Simulation summary

indium(II) selenide (space group I4/mmm), hole carriers | r2SCAN + SOC (remark: The undoped crystal's own electrons and holes change the coefficient by 10 μV/K or more up to 10²⁰ per cm³ at 300 K, up to 10²⁰ at 600 K and up to 10²⁰ at 900 K, and the second set's often at heavier doping and lower temperature too. Those values, of which some even have their sign reversed, hang on the overlap, and on giving electrons and holes the same relaxation time. r2SCAN can close a real gap. HSE06 gives these bands a gap of 0.13 eV) | maximum PF/τ at 300 K 9.9 ×10¹⁰ W/(m K² s) | maximum PF/τ at 600 K 32 ×10¹⁰ W/(m K² s) | maximum PF/τ at 900 K 60 ×10¹⁰ W/(m K² s)
ordered Cd$_{0.25}$Zn$_{0.75}$Se (space group Amm2) | r2SCAN | hole Fröhlich coupling constant 0.81 | electron polaron coupling constant α 0.38
SnGe4Te4Se (space group R3m) | r2SCAN+rVV10 and r2SCAN (remark: signs depend on the cell's orientation) | piezoelectric strain constant d15 136 pC/N | piezoelectric strain constant d22 42.9 pC/N | piezoelectric strain constant d31 -13.0 pC/N | piezoelectric strain constant d33 66.9 pC/N
EuBr2 (space group P4/n) | r2SCAN+rVV10 | maximum phonon wavenumber 164 1/cm | maximum ω$_{LO}$(Γ) 163 1/cm | average phonon frequency ⟨ω⟩ 93 1/cm | Debye temp. (from avg. phonon frequency) 178 K | maximum phonon gap 0 1/cm | ZPVE 17.3 meV per atom